α-cristobalite SiO2(101) at a coverage of 4.9 NH2 nm⁻², band of the twist of NH2 bonded to Hf and Si (mixed with the wag of NH2 bonded to Hf and Si; the lower in wavenumber of 2 such; one mode per cell) at the reacting site after the step N-H* + HfCl4 → N-HfCl3* + HCl, 1.6 nm² surface cell
functional: DFT (PBEsol)
remark: not checked against measurements; one of several forms of this termination; the product may have lower forms
infrared intensity per cell for polarization perpendicular to the surface: 46 km/mol

(0001) surface of β-Si3N4 with NH2 and NH coverages of 6.0 and 6.0 nm⁻², surface N atom (bonded to 2 H and Si, and to Al of the adsorbate; donating 2 H bonds to N; 0.1 Å below the adsorbate-free surface's top heavy atom) beside intact adsorbed AlCl3, adsorption density 0.67 nm⁻²
functional: r2SCAN ΔSCF on r2SCAN+rVV10 geometries
remark: its lab check passed, but had no case like this
N 1s BE (vs. E_vac of the adsorbate-free surface, one-point calibration to experiment): 403.02 eV
N 1s BE shift from the substrate signal: 2.60 eV
initial-state component of the N 1s binding energy shift with respect to the substrate line: 1.91 eV
screening component of the substrate-referenced nitrogen 1s binding-energy shift: 0.69 eV

the reaction SiHI3* → SiI3* + H* on Si-terminated C49-TiSi2(021) (axes a < c < b)
functional: r2SCAN+rVV10//rev-vdW-DF2
remark: not checked against measurements; the surface itself rearranges; an adsorbate has partly split
ΔE_rxn (species adsorbed separately): -1.15 eV

amorphous TiO2 with 4.1 OH/nm², reaction Ru(tmm)(CO)3 → Ru(tmm)(CO)2* + CO (Ru(tmm)(CO)3 = tricarbonyl(trimethylenemethane)ruthenium) at a full inhibitor layer of acetylacetone (enol) (bound by Hacac + OH* → C5H7O2* + H2O; 2.0 per nm²), surface cell area 1.46 nm²
functional: rev-vdW-DF2//r2SCAN+rVV10
remark: not checked against measurements; an unconfirmed saddle; one patch of a glass that a learned potential made
apparent activation energy relative to the separated reactants: 1.44 eV
ΔE‡ (from the adsorbed state): 2.14 eV
change in transition-state energy due to the inhibitor (inhibited − uninhibited, most favorable site on each): 0.38 eV

gaseous AlCl(NMe2)⁻, singlet, anion of: chloro(dimethylamido)aluminium
functional: ωB97X-D3(BJ)
Al–Cl distance: 2.309 angstrom
Al–N distance: 1.861 angstrom
Cl–Al–N angle: 99 degrees

molybdenum (Im-3m, no. 229), vacancy-mediated jump of one Ga solute atom into an adjacent vacant Mo site, jump vector (0.5, 0.5, 0.5) in fractional coordinates, jump length 2.73 Å
functional: LAK + a wind-force scattering model
remark: the same calculation in r2SCAN missed its lab check; its sign is often wrong in transition metals
electromigration wind-force coefficient K, Z*_wind × ρ, with j parallel to the jump vector (negative = force in the direction of electron flow): 41 μΩ cm

the reaction CHCHCHC(CH)CHC* → CCHCHC(CH)CHC* + H* on Rh(111)
functional: harmonic transition-state theory on optB88-vdW//rev-vdW-DF2
remark: the same calculation in rev-vdW-DF2 missed its lab check on barriers
log10 of the forward rate coefficient in s⁻¹ at 200 °C: 9.0
log10 of the forward rate coefficient in s⁻¹ at 300 °C: 9.8
log10 of the forward rate coefficient in s⁻¹ at 400 °C: 10.3
common logarithm of the rate constant of the back reaction in s⁻¹ per site, at 300 °C and unit coverages: 8.2

Nb (Im-3m), Re on Nb's site
functional: r2SCAN + defect scattering theory
residual resistivity increase per at.% of defects, dilute limit: 1.04 μΩ cm per at.%

bare Ru(0001), reaction triazole → C2H2N3* + H* (by C-H scission; triazole = 1,2,4-triazole), 1.01 nm² cell, gas at 10 Pa
functional: transition-state theory on rev-vdW-DF2//r2SCAN+rVV10
remark: this method missed its lab check on sticking probabilities; assumes that the H is carried off
log10(r_net / s⁻¹) per site at 150 °C, competing reactions neglected: 4.5
log10(r_net / s⁻¹) per site at 250 °C, competing reactions neglected: 4.4
log10(r_net / s⁻¹) per site at 350 °C, competing reactions neglected: 4.4
log10(r_net / s⁻¹) per site at 450 °C, competing reactions neglected: 4.4

gas-phase insertion reaction of SiH2 with WCl5 giving W(SiH2Cl)Cl4
functional: PBE0-D3(BJ)//ωB97X-D3(BJ)
remark: the same calculation in ωB97M-V missed its lab check on transition metals' reaction enthalpies; strong spin-orbit coupling is left out; the bond is only partly broken in the product
heat of reaction ΔH at 298 K: -265.4 kJ mol⁻¹

ordered Hf0.5Zr0.5O2 (Pc, no. 7), Al–vacancy complex (Al_Hf–V_O), polar orthorhombic, layer-by-layer Hf/Zr ordering on (001), defect charge +1, O site (nearest neighbors: 2 Hf at 2.04–2.13 Å, 1 Zr at 2.17 Å)
functional: r2SCAN meta-GGA
remark: such values missed their lab check, which had only other elements
initial-state Zr 3d BE shift vs. pristine bulk (one atom, 3.2 Å from defect center): 0.18 eV
initial-state Hf 4f BE shift vs. pristine bulk (one atom, 3.3 Å from defect center): 0.12 eV
initial-state Zr 3d BE shift vs. pristine bulk (one atom, 3.4 Å from defect center): 0.31 eV
initial-state Zr 3d BE shift vs. pristine bulk (one atom, 3.9 Å from defect center): 0.04 eV
initial-state Zr 3d BE shift vs. pristine bulk (one atom, 5.6 Å from defect center): 0.38 eV

reaction Al(acac)(CH3)* → Al(acac)* + CH3* on Al/Ir-terminated IrAl(110), acac: acetylacetonate
functional: r2SCAN+rVV10//rev-vdW-DF2
remark: the same calculation in rev-vdW-DF2 missed its lab check
reaction barrier measured from the adsorbed reactant: 0.84 eV

the reaction HCl* → Cl* + H* on Si-terminated tetragonal MoSi2(112) precovered with 9.7 N per nm², 1.24 nm² cell
functional: r2SCAN+rVV10//rev-vdW-DF2
remark: the same calculation in rev-vdW-DF2 missed its lab check on clean surfaces' barriers; the surface itself rearranges; an adsorbed state may be short-lived; only a state on top of the layer, and a chemisorbed one may have been missed; the layer has a lower arrangement that the search missed; the barrier may be too high, as the path starts above the reactants' lowest state; may include a further rebuilding of the surface
reaction barrier measured from the adsorbed reactant: 0.60 eV

the gas-phase dissociative electron attachment e⁻ + RhH(PF3)3 → RhH(PF3)2⁻ + PF3
functional: PBE0-D3(BJ)//ωB97X-D3(BJ)
remark: not checked against measurements
0 K thermochemical threshold energy: 0.03 eV

amorphous HfO2 with 6.7 OH/nm², reaction O-H* + butanal → O-(butanal·H)*, surface cell area 1.19 nm²
functional: optB88-vdW//r2SCAN+rVV10
remark: r2SCAN+rVV10 missed its lab check on barriers; one patch of a glass that a learned potential made; other bonds change too
ΔE‡ (from the adsorbed state): 0.79 eV
apparent activation energy relative to the separated reactants: -0.45 eV

CF3COOH adsorbed on bare Cu(111), coverage 1.14 per nm², intact
functional: r2SCAN+rVV10
remark: this method missed its lab check
adsorption energy, defined as E(adsorbate/surface) − E(surface) − E(free adsorbate): -0.59 eV

addition MoO2I2(g) + SiH4(g) → MoO(SiH3)(OH)I2(g)
functional: transition-state theory with Eckart tunneling on PBE0-D3(BJ)//ωB97X-D3(BJ)
remark: not checked against measurements; may be far slower at low pressure
log10(k_∞/cm³ molecule⁻¹ s⁻¹) at 100 °C: -34.6
log10(k_∞/cm³ molecule⁻¹ s⁻¹) at 200 °C: -30.2
log10(k_∞/cm³ molecule⁻¹ s⁻¹) at 300 °C: -27.2
log10(k_∞/cm³ molecule⁻¹ s⁻¹) at 400 °C: -25.1

V_O in amorphous In-Ga-O (In:Ga = 1:5 at. ratio), average over sites, Fermi energy at the conduction band bottom, with respect to ½O2
functional: r2SCAN meta-GGA
remark: a learned potential made the glass; not checked against measurements
formation energy in charge state +2: 3.97 eV
formation energy in charge state 0: 4.04 eV

polar orthorhombic (Pca21) HfO2 with Y on 6.25% of the cation sites, Sc on 6.25% of the cation sites and compensating vacancies on 3.12% of the O sites, stress-free, one quasi-random Hf28Y2Sc2O62 cell, uniform polarization reversal with oxygen crossing the cation planes, through Pbcm
functional: r2SCAN+rVV10
mean anion displacement relative to the cations: 0.746 angstrom
path-averaged Z* per anion: -2.02 e

platinum dialuminide (Fm-3m, no. 225), bound F–vacancy pair, with the vacancy on the Al site,, F with 2 Al neighbors, one Pt vacates its site to form the antisite Pt_Al, incl. vacancy formation, μ_F from F2(g), μ_Al from pure Al
functional: r2SCAN+rVV10 on rescaled r2SCAN geometries
remark: not checked against measurements
energy of solution ΔE_sol (ZPE not included): -0.40 eV
heat of solution with the ZPE correction calculated in r2SCAN: -0.39 eV

wurtzite-structure Al0.75Sc0.25N with 4.17% of its cation sites occupied by Lu, zero stress, one Al34Sc12Lu2N48 SQS supercell, coherent switching path through the planar layered-hexagonal structure
functional: r2SCAN meta-GGA
remark: the same calculation in r2SCAN+rVV10 missed its lab check; real films switch at far lower fields
intrinsic coercive field from the maximum slope of the switching path, forward: 18.2 MV/cm
intrinsic switching field from the maximum slope of the energy path, backward: 17.4 MV/cm

Rh substituted at the Ni position in non-crystalline Ni50Zr50, arithmetic mean over sites
functional: RPBE on r2SCAN geometries
remark: not checked against measurements; a learned potential made the glass; only 1 site gave a value; sites were chosen for an easy hop of the host's atom
E_bind to an adjacent Ni vacancy (> 0 for attraction): -0.09 eV
migration barrier into a neighboring Ni vacancy: 0.47 eV

non-crystalline In–Ga–Zn oxide with [In]:[Ga]:[Zn] = 2:2:1, O atom (of a hydroxyl; neighbours Ga at 1.90 Å (which has 4 O), In at 2.26 Å (5 O); H at 0.975 Å; 0.97 Å from the defect) at interstitial H (charge -1; as a hydroxyl; nearest metals Ga at 2.3 Å, Ga at 2.8 Å, In at 2.9 Å, Zn at 2.9 Å and In at 3.3 Å)
functional: r2SCAN meta-GGA
remark: such values missed their lab check; a learned potential made the glass; metals trap two of the electrons, and in HSE06 such forms are almost never as stable as charge +1; includes a lasting rearrangement of the glass
C_Q(¹⁷O): 7.10 MHz
quadrupolar asymmetry parameter η_Q: 0.71

adsorbate-free Si(001)-(2x1), band of the rock of AsH2 bonded to Si (one mode per cell) at the reacting site after the step AsH3(g) → AsH2* + H* (at the two atoms of one dimer (bare Si and bare Si)), 2.4 nm² surface cell
functional: r2SCAN+rVV10
remark: the product may have lower forms
harmonic wavenumber: 638 1/cm
harmonic wavenumber ν̃ of the deuterated analogue (D instead of H): 467 1/cm